First-principles data

rev-vdW-DF2 gives the reaction CCH2CH2CCCH2CHC* → CCH2CH2CCCHCHC* + H* on Ru(0001) (remark: this method missed its lab check) an activation barrier from the adsorbed reactant of 0.68 eV.